{"formula": "monoclinic HfZrMo₄O₁₆", "sg": "C2/m, No. 12", "xc": "r2SCAN+D3(BJ)", "hole mass (harmonic mean over directions) [m_e]": 2.198, "energy of mixing from ZrMo2O8 and HfMo2O8 in the C2/m structure [meV/atom]": 0.125}
{"formula": "orthorhombic mercury selenide", "sg": "Pnma, No. 62", "case": "ultrathin sheet, 1L", "xc": "rev-vdW-DF2", "hole mass (harmonic mean over directions) [m_e]": 0.285}
{"formula": "Cd3Hg5Be2S2Te8", "sg": "Pm", "xc": "HSE06", "hole mass (harmonic mean over directions) [m_e]": 0.168, "energy of mixing from Cd4BeSTe4 and Hg4BeSTe4 in the R3m structure [meV/atom]": -5.539}
{"formula": "rhombohedral TiSnPtS₆", "sg": "R3, No. 146", "case": "ultrathin sheet, 2 layers thick", "xc": "r2SCAN+rVV10", "hole mass (harmonic mean over directions) [m_e]": 0.509}